[WC] NaIrS2 (P-3m1): effective mass of electrons = 0.37 m_e
[r²SCAN+D3(BJ)] Ti2PtS3Se3 (P3m1): ρ = 5.579 g/cm3, mean distance to the closest neighbouring atom = 2.452 angstrom, unit-cell parameter a = 3.528 angstrom, average Ti-site bond length (6 nearest neighbors) = 2.495 angstrom
[r2SCAN] Fe3Co4Ge (P4/mmm), under 2 GPa: lowest zone-centre optic mode frequency (negative when imaginary) = 161.4 cm-1
[CHGNet 0.3.0 (machine-learned potential)] YRhIn2 (Cmcm), +0.8% equibiaxial strain in (100) (remark: without LO-TO splitting): highest optical phonon frequency at Γ = 125 cm-1
[HISS+SOC] CsKAg2O4 (C2): isotropic shear modulus μ (Hill approximation) = 8.41 GPa, aggregate Young's modulus Y (VRH) = 22.24 GPa, highest Γ-point phonon frequency of the simulation cell = 644.9 cm-1, CsAgO2–KAgO2 mixing energy (C2/c endmembers as reference) = 15.24 meV atom⁻¹, Poisson's ratio (Voigt–Reuss–Hill average) = 0.323, isotropic aggregate VP = 2.822 km/s
[MS-B86bl] Cs2NaAsBr2Cl4 (I4/mmm): V/N = 34.0 A^3/atom
[PBEsol] SrPb2Br5Cl (Cm): V/N = 33.5 A^3/atom
[LDA] Ra2LaBiO6 (C2/m) (remark: doubtful): hole conductivity effective mass (directional harmonic mean) = 2.103 m_e